At the r²SCAN+rVV10 level, a substrate-free ZrO₂ film 6 cation layers thick, cut parallel to the (010) plane of the monoclinic P21/c crystal (with 4 H2O taken up on each face per 27 Å² cell) (remark: not checked against measurements) shows an effective coordination number in cation layer 1 (counted from the surface, mean of both faces) of 6.8, an effective coordination number in cation layer 2 (counted from the surface, mean of both faces) of 6.7 and an effective coordination number in cation layer 3 (counted from the surface, mean of both faces) of 6.7.

According to r²SCAN+rVV10, a free-standing (010) slab of polar orthorhombic (Pca21) Hf₀.₅Zr₀.₅O₂ with 2 cation layers (polar axis c, Hf and Zr in alternate planes, with 2 × (O replaced by 2 F) on each face per 27 Å² cell) (remark: not checked against measurements; it may have no barrier to the lower form; only metastable) has an effective coordination number in cation layer 1 (counted from the surface, mean of both faces) of 6.3.

According to r²SCAN+rVV10, a free-standing (211) film of 2 cation layers cut from antipolar orthorhombic (Pbca) HfO2 (indexed on a 10.0 × 5.2 × 5.0 Å cell, bare) (remark: not checked against measurements) has an effective coordination number in cation layer 1 (counted from the surface, mean of both faces) of 5.7.